Computed values

(2×2) oxygen-covered Ru(0001) surface (¼ ML in threefold hcp sites), HfCl4 adsorbed, A = 1.01 nm² per cell by transition-state theory on rev-vdW-DF2//r²SCAN+rVV10 (remark: not checked against measurements) → Arrhenius activation energy Ea,des for desorption of the intact molecule, T = 250 °C 2.19 eV, log10 k_des (k_des in s⁻¹) for desorption of the intact molecule at 150 °C -9.2, log10 k_des (k_des in s⁻¹) for desorption of the intact molecule at 250 °C -4.1, log10 k_des (k_des in s⁻¹) for desorption of the intact molecule at 350 °C -0.8, log10 k_des (k_des in s⁻¹) for desorption of the intact molecule at 450 °C 1.6
polar orthorhombic (Pca21) Hf0.5Zr0.5O2 with Ti on 12.5% of the cation sites, stress-free, one quasi-random Hf14Zr14Ti4O64 cell, uniform polarization reversal through the tetragonal structure by PBEsol (remark: not checked against measurements; the tetragonal structure is distorted) → transition-state energy for polarization switching, relative to the initial polar state 50.3 meV per formula unit, ΔE between final and initial polarization states, E_final − E_initial, with dopants kept on their original sites 2.7 meV per formula unit, Ps along c (ΔP/2) 54.5 μC/cm²
otherwise bare Ge(001)-(2×1), reaction SiH2Cl* → SiH2* + Cl* (decomposition of an adsorbed fragment; the group's Cl moves to a surface Ge atom that is three or more bonds from its site, and its Si atom bonds to a surface Ge atom that is two bonds from its site) at the two atoms of one dimer (Ge-SiH2Cl and Sn-Cl), A = 2.56 nm² per surface cell by RPBE//r²SCAN+rVV10 (remark: not checked against measurements) → reaction energy to the product, at the best site found 0.17 eV
InGaZnO4 in the amorphous phase, O atom (bonded to 2 In and 1 Ga; 2.82 Å from the defect) at an O vacancy holding two H (charge +2; as one H on metal and a hydroxyl; the missing O was bonded to 3 In and 1 Zn; nearest metals In at 1.8 Å, Zn at 2.0 Å, In at 2.4 Å, In at 2.6 Å and Ga at 3.5 Å) by HSE06 on r²SCAN geometries (remark: such values missed their lab check; a learned potential made the glass; includes a lasting rearrangement of the glass) → ¹⁷O QCC (C_Q) 4.20 MHz
clean (110) surface of tungsten, reaction [C3H9O3Si]* + Hf(NMe2)4 → NMe2* + [C3H9O3Si]Hf(NMe2)3* (Hf(NMe2)4 = tetrakis(dimethylamido)hafnium) at a full inhibitor layer of trimethoxy(phenyl)silane (bound by SiPh(OMe)3 → SiC9H13O3* + ½ H2; 1.3 per nm²), 1.48 nm² surface unit cell, gas-phase pressure of 10 Pa by transition-state theory on rev-vdW-DF2//r²SCAN+rVV10 (remark: not checked against measurements; from a constrained structure, not a true saddle; with estimated vibrations) → log10 of the first-order rate constant for reaction of the adsorbed species, in s⁻¹, at 250 °C -2.8
delta-Ga (space group R-3m), r2SCAN structure by PBEsol → mean Fermi velocity vF 10.1 ×10⁵ m/s
the reaction CHNH* → HCN* + H* on Al/Sc-terminated Al3Sc(111) by r²SCAN+rVV10//rev-vdW-DF2 (remark: the same calculation in rev-vdW-DF2 missed its lab check) → transition-state energy relative to the adsorbed reactant 1.29 eV
deposition of NiSi2(s) from Ni(PF3)4(g) and 2 SiH3N(CH3)2(g), releasing 4 PF3(g), 2 CH3NCH2(g) and 4 H2(g) by CCSD(T) with measured sublimation enthalpies and rev-vdW-DF2's formation energy of the solid → ΔrH(298 K) 2.98 eV
solid ZnF2 (space group P42/mnm), etch reaction ZnF2(s) + 2 CH4(g) → Zn(CH3)2(g) + 2 HF(g) by HSE06-D3(BJ)//r²SCAN+rVV10 (remark: only r2SCAN+rVV10 has a lab check's verdict) → ΔE_overall per atom removed 4.20 eV
BH3 adsorbed on Si(100)-(2×1), with one H on each dimer atom, coverage 0.85 per nm², intact by r²SCAN+rVV10 → net Bader charge of the adsorbate -0.03 e, shift in the local vacuum level above the surface upon adsorption 0.26 eV
amorphous SiBCN with 8% H (modelled as Si28B24N54C8H10), one N2 molecule, at one cell's lowest site, centred 3.14 Å from the nearest atom of the undisturbed glass, closest contact N to H 2.78 Å by r²SCAN+rVV10 (remark: not checked against measurements; the glass is a bond-switching model; for the intact gas, which may also react with the glass) → incorporation energy relative to the isolated gas species (negative if bound) -0.37 eV, zero-point energy (ZPE) contribution to the energy of solution 0.02 eV
amorphous HfO2 with 6.7 OH per 100 Å² of surface, (cyclopentadienyl)tris(dimethylamido)hafnium adsorbed on a full inhibitor layer of 3-hexyne (bound by hexyne + H* → C6H11*; 2.5 per nm²), A = 1.19 nm² per cell by HSE06-D3(BJ)//r²SCAN+rVV10 (remark: not checked against measurements; one patch of a glass that a learned potential made) → adsorption energy of the intact molecule, negative when bound -0.80 eV
pristine (0001) facet of Co, ordered monolayer of the thiol C11H24S (R-SH → RS* + ½ H2, R = undecyl), molecular coverage 4.76 nm⁻², 1 per periodic cell by optB88-vdW on rev-vdW-DF2 geometries (remark: this kind of calculation missed its lab check; such changes were mostly too negative; noisy by about 0.05 eV) → ΔΦ -1.78 eV
amorphous Al2O3 film with TiN(001) top and bottom electrodes and 5.2 × 10¹⁴ cm⁻² of extra oxygen, Al atom (bonded to 4 O at 1.73 to 1.79 Å; 5.0 Å into the amorphous Al2O3 from the electrode's outer plane) in a stack by r2SCAN (remark: one small model of the interface; the stack has a lower, rebuilt form) → ground-state Bader charge of Al 2.58 e, screening charge (electrons gained) on the core-hole atom in bands within roughly 1 eV of EF 0.00
vacancy-compensated Al-doped Pca2₁ Hf0.5Zr0.5O2, Al on 6.25% of cation sites and vacancies on 1.56% of O sites, Hf15Zr15Al2O63 SQS (one configuration), (001) film strained biaxially by 0%, collective polarization reversal, anions crossing the cation planes, Pbcm-mediated by r²SCAN+rVV10 (remark: not checked against measurements) → transition-state energy for polarization switching, relative to the initial polar state 146.1 meV per formula unit, ΔE between final and initial polarization states, E_final − E_initial, with dopants kept on their original sites 12.6 meV per formula unit, Ps along c (ΔP/2) 72.6 μC/cm²
β-Sn (211) twin boundary by r2SCAN (remark: this method missed its lab check; r2SCAN puts another bulk phase lower; a lower structure may exist; may depend on the cell's size; sensitive to the k-points) → grain boundary energy 0.123 J m-2, grain boundary expansion (excess volume per unit area) 0.11 angstrom
isolated P⁰–W⁰ atom pair, collision treated classically, repulsive wall only, lowest state found, as a function of relative translational energy by scalar-relativistic Hartree-Fock (remark: not checked against measurements) → elastic momentum-transfer cross section Qm at 100 eV 4.10 Å², elastic momentum-transfer cross section Qm at 300 eV 2.50 Å², elastic momentum-transfer cross section Qm at 1000 eV 1.30 Å², elastic momentum-transfer cross section Qm at 3000 eV 0.662 Å²
gaseous IrCp(CO)(N2), name: carbonyl(cyclopentadienyl)(dinitrogen)iridium by ωB97M-V without VV10//ωB97X-D3(BJ) → magnitude of the dipole moment 3.07 D
β-Si3N4 (space group P63/m), B on Si's site next to P on Si's site, charge -1, spin 1/2, about C1 symmetry, nucleus: Si with 4 N at 1.73 to 1.74 Å, 4.89 Å from the atom with the most spin by HSE06 (remark: this charge is never the stable one) → Voronoi atomic spin population ρ 0.009 electrons, Ns↑ − Ns↓ in the atom's PAW sphere 0.004 electrons, l = 1 component of the spin population in the atom's PAW sphere 0.005 electrons, d-orbital spin population in the atom's PAW sphere 0.001 electrons
gaseous Fe(NO)2⁺, cation of: dinitrosyliron by ωB97M-V//ωB97X-D3(BJ) (remark: spin-contaminated) → spin multiplicity of the ground state 2
Ge-substituted Pbca Hf0.5Zr0.5O2 (antipolar orthorhombic), Ge/(all cations) = 6.25%, +2% biaxial strain relative to the polar phase's (001) plane, lowest-energy orientation for this phase, one Hf15Zr15Ge2O64 SQS cell by LDA (remark: not checked against measurements) → film energy relative to the polar orthorhombic phase (Pca2_1) film 15.1 meV per formula unit
hexagonal lanthanum(III) oxide (space group P-3m1), interstitial hydrogen atom (H_{i}), total magnetic moment 0 μB for q = +1 and 1 μB for q = 0 by HISS (remark: one charge is never the lowest (negative U); the host also self-traps holes; such values missed their lab check) → emission FWHM at 0 K for hole capture in charge state 0 0.49 eV
Au on Ta(110) in pseudomorphic registry, 3 ML thick by r²SCAN+rVV10 → workfunction 5.24 eV, d_min between first-ML atoms and substrate Ta 2.79 angstrom, q_Bader per atom (first layer) -0.43 e, surface-layer spin moment per atom, magnitude, from Hirshfeld analysis 0.00 μB, d-band center of the topmost atomic layer (EF = 0) -3.50 eV
CuAl2 (space group I4/mcm), Br trapped at a vacancy of Cu by r2SCAN (remark: not checked against measurements; the small cell strains the interstitial, raising its energy) → log₁₀ cv for 50% Br trapping at 100 °C (cv in vacancies per host atom) -17.6, log₁₀ cv for 50% Br trapping at 400 °C (cv in vacancies per host atom) -10.5, log₁₀ cv for 50% Br trapping at 800 °C (cv in vacancies per host atom) -7.3
gaseous GeMe3(OH), name: hydroxytrimethylgermane by ωB97X-D3(BJ) → shortest central atom–ligand distance d(Ge–C) 1.938 angstrom, maximum Ge–C distance (central atom to ligand) 1.948 angstrom, germanium–oxygen distance 1.798 angstrom, θ_min(C–Ge–C) 111 degrees, widest angle at germanium between two Ge–C bonds 112 degrees, smallest C–Ge–O bond angle 104 degrees
free-standing (-111) slab of monoclinic (P21/c) ZrO2 with 5 cation layers, bare slab subjected to a biaxial strain of -3% by r²SCAN+rVV10 (remark: not checked against measurements; the k-mesh can miss a band edge) → electron affinity E_vac − EC (bulk EC, avg. of both faces) 3.14 eV
O transfer from adsorbed MoO2Cl2 to the Mo/Si-terminated tetragonal MoSi2(110) surface to give MoOCl2* and O* by RPBE//rev-vdW-DF2 (remark: it probably has a faster way to split) → transition-state energy relative to the adsorbed reactant 0.40 eV, transition-state energy referenced to the vapor-phase reactant -1.53 eV
aqueous-phase reaction [Sn(H2O)5]²⁺ + C2H7NO → [Sn(C2H8NO)(OH)(H2O)2]²⁺ + 2 H2O, ligand, in any protonation state: ethanolamine by PBE0-D3(BJ)/SMD//B3LYP-D4 with 12 explicit outer waters (remark: the same calculation in ωB97M-V/SMD missed its lab check; the method's mean absolute error on like measurements is 2.2 log units) → log K for binding at 25 °C 5.9
e + SnF4(OH2) → H2O + SnF4+ + 2e (dissociative ionization, gas phase) by ωB97M-V//ωB97X-D3(BJ) (remark: not checked against measurements) → thermochemical threshold at 0 K 14.74 eV
gas-phase dissociative ionization e⁻ + Ir(OMe) → Ir + OCH3⁺ (rearranged) + 2 e⁻ by PBE0-D3(BJ)//ωB97X-D3(BJ) (remark: not checked against measurements) → thermochemical threshold at 0 K 10.03 eV
Ge (germanium) (space group Fd-3m), coherent twin boundary on (111), 2% in-plane biaxial tension (strain), periodic images 36 Å apart by HSE06 on r²SCAN geometries (remark: not checked against measurements; the cell has little or no gap) → calculated reference band gap, defect-free bulk 0.238 eV
isolated Cu adatom at an Mn-alloyed B-type step edge on Cu(111) (Mn in alternate edge sites) by transition-state theory on PBEsol (remark: the same calculation in r2SCAN+rVV10 missed its lab check on barriers; the added element's arrangement is assumed) → rate constant k(25 °C) per path for hops along the step's lower edge 11000 s⁻¹, rate constant k(100 °C) per path for hops along the step's lower edge 520000 s⁻¹, rate constant k(250 °C) per path for hops along the step's lower edge 4.3e+07 s⁻¹, rate constant k(400 °C) per path for hops along the step's lower edge 4.9e+08 s⁻¹